{"formula": "the reaction cyclo[C(CF3)CHC(CF3)OSiHO]* → SiHOC(CF3)(CHC(CF3)(O))* on Ir(111)", "xc": "optB88-vdW//rev-vdW-DF2", "remark": "not checked against measurements", "reaction energy with each species adsorbed separately [eV]": 0.57}